First-principles data

## a parallel bilayer of GaS in AbbA BccB stacking, at +2% biaxial strain, sites lettered from the bottom, anions in capitals
optB86b-vdW results
remark: not checked against measurements
interlayer spacing between the facing atomic planes: 3.095 Å
electrostatic potential step (vacuum above minus below): -10.3 mV
interlayer shear mode of rigid layers: 16.9 cm-1
interlayer breathing mode of rigid layers: 30.6 cm-1
mean electrostatic potential at the upper layer's atoms minus the lower's: -10.5 mV

## a bilayer of ZrSSe (Se-Zr-S from the bottom) on ZrSSe (S-Zr-Se from the bottom) in AbC AbC stacking, sites lettered from the bottom, anions in capitals
DFT-LDA results
remark: not checked against measurements
interlayer spacing between the facing atomic planes: 2.791 Å
interlayer shear mode of rigid layers: 24.1 cm-1
interlayer breathing mode of rigid layers: 42.7 cm-1

## bilayer of α-In2Se3-type Ga2Te3 (fourfold side down) in AbBcA BaAcB stacking, sites lettered from the bottom, anions in capitals
optB86b-vdW results
remark: not checked against measurements; rough, as the gap is nearly or fully closed; a layer's own planes slip at some shifts, so it may keep its form only by symmetry; sensitive to the choice of valence shells
interlayer spacing between the facing atomic planes: 3.283 Å

## a bilayer of HfSSe (S-Hf-Se from the bottom) on HfSSe (Se-Hf-S from the bottom) in AcB CbA stacking, sites lettered from the bottom, anions in capitals
rev-vdW-DF2 results
remark: not checked against measurements; sensitive to the choice of valence shells
interlayer spacing between the facing atomic planes: 3.095 Å

## a bilayer of α-In2Se3-type In2S3 (fourfold side up) on α-In2Se3-type In2S3 (fourfold side down) in AbBcA BaCcB stacking, under a vertical pressure of 1 GPa, sites lettered from the bottom, anions in capitals
r2SCAN+rVV10 results
remark: not checked against measurements; a layer's own planes slip at some shifts, so it may keep its form only by symmetry
interlayer spacing between the facing atomic planes: 2.827 Å
electrostatic potential step (vacuum above minus below): -0.6 mV
interlayer shear mode of rigid layers: 18.6 cm-1
interlayer breathing mode of rigid layers: 32.1 cm-1
mean electrostatic potential at the upper layer's atoms minus the lower's: -1.1 mV
electron transfer from the lower layer to the upper: -0.49 ×10¹² cm⁻²

## ZrSSe stacked AbC AcB on a ZrSe2 layer, its S side down and Se side up (S-Zr-Se), sites lettered from the bottom, anions in capitals, strained to a common lattice
rev-vdW-DF2 results
remark: not checked against measurements; sensitive to the choice of valence shells
interlayer spacing between the facing atomic planes: 3.027 Å

## antiparallel bilayer of H-WTe2 on GaS in AbbA BaB stacking, sites lettered from the bottom, anions in capitals, strained to a common lattice
optB86b-vdW results
remark: not checked against measurements; sensitive to the choice of valence shells
interlayer spacing between the facing atomic planes: 3.314 Å